Simulation summary

YHf2N3 (P-3m1) was studied in r2SCAN meta-GGA, where its DOS within ~0.2 eV of E_F equals 0.239 states/eV per atom. ZrTiSi (P4/nmm) was studied in DFT-LDA (remark: doubtful: it includes the strain energy of another functional's geometry), where its E_f equals -0.8 eV/atom.